{"formula": "hexagonal barium silicide", "sg": "P6/mmm", "xc": "r2SCAN", "density of states within about 0.2 eV of the Fermi energy [states/eV per atom]": 0.583, "Fermi velocity averaged over the Fermi surface [10⁵ m/s]": 5.864}